Calculated properties

amorphous SiO$_{2}$ with a surface OH density of 4.1 nm⁻², reaction O-Si(NCO)3* + H2O → O-Si(NCO)2(OH)* + HNCO (co-reactant's ligand exchange; following O-H* + Si(NCO)4 → O-Si(NCO)3* + HNCO; the grafted Si is bonded to one O of the surface), 1.45 nm² cell; HSE06-D3(BJ)//r2SCAN+rVV10 (remark: one patch of a glass that a learned potential made); energy of the slab's lowest unoccupied state relative to the vacuum level after reaction and removal of any gas-phase product -1.56 eV